{"compound": "GaP1−xSbx (x = 0.75)–In0.875Ga0.125As0.1875P0.8125 heterointerface, strained to InP (001)", "method": "HSE06 with spin–orbit coupling", "electron barrier from the first layer into the second [eV]": -0.514, "hole barrier from the first layer into the second [eV]": 0.842, "calculated first layer's gap [eV]": 0.858, "calculated second layer's gap [eV]": 1.19}
{"compound": "SrxCa1−xSnO3 (x = 0.5)–KxAg1−xTaO3 (x = 0.5) heterointerface, strained to Sr0.5Ca0.5SnO3 (001)", "method": "a dielectric-dependent hybrid with spin–orbit coupling", "remark": "this method failed a lab check: barrier for electrons", "electron barrier from the first layer into the second [eV]": -0.188}